Computed values

CuAu-ordered GaP$_{0.5}$As$_{0.5}$, ε$_{biax}$ = +1% in the (001) plane by PET-OMat-S (machine-learned potential) => E$_{strain}$ 1.521 meV per atom, mean biaxial stress (tension positive) 1.082 GPa
NaSrRhF6 (sodium strontium rhodium fluoride) [P312, No. 149], +2.4% (0001) biaxial strain, out-of-plane dimension fixed by PET-MAD-S 1.6 (machine-learned potential) => E$_{strain}$ 6.627 meV per atom, mean biaxial stress (tension positive) 2.792 GPa
C$_6$H$_{10}$S$_2$ [P2$_1$/c, monoclinic], ε$_{biax}$ = +1.5% in the (001) plane by PET-OMAD-S+D3(BJ) (machine-learned potential) => E$_{strain}$ 0.222 meV per atom, mean biaxial stress (tension positive) 0.214 GPa
FeCo$_4$Ni$_2$ [R3m, rhombohedral], ε$_{biax}$ = -1.5% in the (0001) plane by SevenNet-0 (machine-learned potential) => E$_{strain}$ 6.510 meV per atom, mean biaxial stress (tension positive) -7.325 GPa
CrRuIrGa [R3m], -2% uniaxial strain along [1-100] by DFT (r2SCAN) => E$_{strain}$ 6.609 meV per atom, tension-positive uniaxial stress -7.979 GPa
NiAgGa$_4$ [P4/mmm, tetragonal], uniaxial [001] strain of -1% by BEEF-vdW (remark: doubtful) => E$_{strain}$ 0.303 meV per atom
PbGeSeO$_6$ [P312, trigonal], uniaxial [0001] strain of -0.75% by DFT-PBEsol => E$_{strain}$ 0.272 meV per atom, tension-positive uniaxial stress -0.898 GPa
CaGe2P2 [R-3m], -1.6% biaxial strain in the (0001) plane by PET-MAD-S 1.6 (machine-learned potential) => E$_{strain}$ 3.863 meV per atom, mean biaxial stress (tension positive) -1.955 GPa
ordered In$_{0.5}$Al$_{0.5}$S$_{0.25}$Te$_{0.75}$ [P3m1, trigonal], ε$_{biax}$ = +2% in the (0001) plane by MACE-MPA-0+D3(BJ) (machine-learned potential) => E$_{strain}$ 5.385 meV per atom, mean biaxial stress (tension positive) 1.369 GPa
Ca2Ir3As4 [P4mm], -0.75% uniaxial strain along [001] by DFT (r2SCAN) => E$_{strain}$ 0.341 meV per atom, tension-positive uniaxial stress -0.849 GPa
BaRhIrSn$_2$ [I$\bar{4}$m2, tetragonal], ε$_{biax}$ = +2.4% in the (100) plane by PET-OMAD-S (machine-learned potential) => E$_{strain}$ 9.120 meV per atom, mean biaxial stress (tension positive) 2.421 GPa
C$_2$H$_{12}$F$_6$N$_6$Ti [C2/m, monoclinic], +2.4% biaxial strain parallel to (001), zero out-of-plane strain by rVV10 => E$_{strain}$ 2.923 meV per atom, mean biaxial stress (tension positive) 1.867 GPa